Calculated properties

tetragonal dicobalt boride [I4/mcm], +3% biaxial strain in the (001) plane, other dimensions held / DFT (LDA) / calculated band-gap energy 0.0 eV; vs measured: unstrained Co2B (I4/mcm): band gap = 0 eV (a metal, no gap)
Mo2SeS3, sheet, -0.8% uniaxial strain along a shortest lattice vector / HSE06@PBE / calculated band-gap energy 2.3 eV